crystal	case	method	remark	number of free electrons per dopant
P6₃mc phase of ZnO with 2.08% of its oxygen atoms replaced by fluorine (8.8×10²⁰ cm⁻³)	periodic array of neutral dopants, at the undoped r2SCAN lattice, no spin-orbit coupling	TASK on r2SCAN geometries	not checked against measurements	1